Calculated properties

orthorhombic ordered In0.5Ga0.5As0.5Sb0.5 [No. 25], neutral antimony antisite on the arsenic site, pure-element reservoirs, 32-atom supercell by PET-OMat-S+D3(BJ) (machine-learned potential) -> formation enthalpy 0.28 eV
tetragonal ordered Sn0.5Ge0.5Sb [No. 122], (1 1 0) surface, 5.7 Å thick layer by DFT (PBEsol) -> calculated band-gap energy 0.00 eV
GaAl3PSb3 [Cm], (010) surface, 10.6 Å film by DFT (PBEsol) -> E_vac − E_VBM 4.91 eV
orthorhombic Ti3CoPd2Ge3 [No. 38] by DFT (LDA) -> electronic density of states near the Fermi level (within about 0.4 eV) 0.756 states/eV per atom
trigonal Sr2H3I [No. 164], (11-20) surface, 6.4 Å thick layer by DFT (LDA) -> electron affinity (EA) 1.68 eV
monoclinic ordered GeS0.25Se0.75 [No. 6] by r2SCAN+rVV10 -> heat of formation -0.24 eV atom⁻¹
orthorhombic NiGe [Pnma], (010) surface, 6.9 Å film by DFT (LDA) -> mean NN distance 2.295 Å, vertical distance between the film's topmost and bottommost nuclei 5.180 Å, minimum interatomic distance 2.285 Å
trigonal LiInTe2 [No. 156], (11-20) surface, 4.5 Å thick layer by DFT (PBEsol) -> calculated band-gap energy 2.13 eV; vs lab value: bulk LiInTe2 (chalcopyrite, I-42d): band gap 1.46 eV